First-principles data

[r²SCAN] Ag3Bi2Na3 in R-3m, rhombohedral: strong-absorption onset (α = 10 μm⁻¹) = 1.061 eV, R at 589 nm = 56.19 %, refractive index at 589 nm = 3.680, imaginary refractive index (589 nm) = 3.420, refractive index at 193 nm = 0.864, imaginary refractive index (193 nm) = 1.569